Crystal & Symmetry & Functional & CBM effective mass [mₑ] \\
\hline
rhombohedral CePa2O7 & #166 & r2SCAN & 9.90 \\